DFT results

bare W(110) against amorphous Si3N4 having 4.3 NH2 and 4.3 NH sites per nm², initial uptake of HfCl4 after the inhibitor C6H6 (100 Pa; a full layer wherever it stays), precursor supplied at 10 Pa
functional: transition-state theory on r2SCAN+rVV10 (no better than guessing on published processes)
remark: this method missed its lab check on sticking probabilities; first steps on ideal surfaces, not a film's selectivity; one patch of a glass that a learned potential made; the limits are for a further step that takes 1 s or no time; the slab has a lower form; this approach missed its lab check on selectivity; uptake on Si3N4 may be too high; uptake on W(110) is rough
lower limit of the common logarithm of the W(110)-to-Si3N4 uptake-rate ratio at 150 °C: -12.2
lower limit of the common logarithm of the W(110)-to-Si3N4 uptake-rate ratio at 250 °C: -13.3
lower limit of the common logarithm of the W(110)-to-Si3N4 uptake-rate ratio at 350 °C: -14.0
upper estimate of log10 of the uptake rate on W(110) relative to Si3N4 at 150 °C: -0.3
upper estimate of log10 of the uptake rate on W(110) relative to Si3N4 at 250 °C: -0.9
upper estimate of log10 of the uptake rate on W(110) relative to Si3N4 at 350 °C: -1.5